Simulation summary

r2SCAN run on BiCd₂O₆As (130) surface in Cmc2₁, terminated by CdO over O finished: calculated surface bandgap E_g = 2.32 eV
r²SCAN+rVV10 with HSE06 band edges run on GeAsSe in Pnna, vacancy on the germanium sublattice (V_{Ge}), 4c site (0.25, 0, 0.23), most favorable growth conditions for this defect (remark: further charges may be stable) finished: formation energy with the Fermi level at midgap = 1.87 eV
r²SCAN+rVV10 run on La4GeAsSe2 in P2/m, (001) surface, ending in half a plane of La over GeSe, 2 La and AsSe and, on the other side, ending in half a plane of La over AsSe, 2 La and GeSe finished: average surface energy of the two slab faces = 1.43 J/m^2, isotropic part of the mean tensile surface stress = -0.1 N/m
r2SCAN run on In₂Ti₆O (100) surface in C2/m, terminated by TiIn over 2 Ti finished: mean of the two principal surface stresses (tension positive) = 1.1 N/m
HSE06 run on ScBiO₃ (001) surface in C2/m, terminated by O over Bi, from the bulk band edges finished: electron affinity = 2.5 eV
r2SCAN run on Pt₂SrGe₂ (101) surface in P4/nmm, terminated by a half-occupied layer of Sr over PtGe finished: mean of the two principal surface stresses (tension positive) = 1.2 N/m
HSE06 run on In₂MgS₄ in Fd-3m, fluorine atom occupying a sulfur lattice site (F_{S}) (remark: further charges may be stable) finished: donor level (+1/0) above E_v = 2.70 eV, donor level (+1/0) below E_c = 0.05 eV
HSE06 run on InSb₂S₄Cl in C2/m, vacancy on the sulfur sublattice (V_{S}), 4i Wyckoff site with reduced coordinates (0.04, 0, 0.22) (remark: further charges may be stable) finished: transition level (+2/-2) above E_v = 1.48 eV, transition level (+2/-2) below E_c = 0.72 eV
HSE06 run on RbGdS2 in R-3m, (0001) surface, ending in half a plane of Rb over S, from the bulk band edges finished: electron affinity = -0.9 eV
HSE06 run on Y3In3WO12 in R-3, random alloy finished: calculated band gap with SOC = 4.15 eV
r²SCAN with HSE06 band edges run on BaSnP₂O₈ in C2/m, aluminum atom occupying a tin lattice site (Al_{Sn}) (remark: further charges may be stable) finished: luminescence band width at 300 K for capture of an electron by the defect with charge 0 = 0.95 eV
r2SCAN run on Zn2SnGeN4 in Pmn21, (110) surface, ending in GeN over ZnN, from the bulk band edges finished: electron affinity = 4.6 eV
r2SCAN run on ZnCu₂SiTe₂Se₂ (111) surface in Fmm2, terminated by a half-occupied layer of Zn over Te, from the bulk band edges finished: valence band maximum below the vacuum level = 4.4 eV
r²SCAN+rVV10 with HSE06 band edges run on SnMg₄Se₆ in Cc, vanadium atom occupying a tin lattice site finished: luminescence band width at 300 K for capture of an electron by the defect with charge +1 = 0.35 eV
r²SCAN+rVV10 with HSE06 band edges run on C6H5K2NaO7 in P-1, Cl on O's site, site 2i at 0.41 0.09 0.2, in equilibrium with the phases into which the crystal would decompose finished: formation energy with the Fermi level at midgap = 2.90 eV
r2SCAN run on Ca4ZnO5 in I4, neutral O vacancy, site 2a at 0 0 0.04, O-rich finished: energy of formation = 5.7 eV